DFT (r2SCAN) run on GeBi2Te4, sheet (remark: doubtful) finished: electron affinity (EA) = 4.18 eV
rVV10 run on Ge2MoCrTe6, two-dimensional (2D) nanosheet finished: electron affinity (EA) = 4.93 eV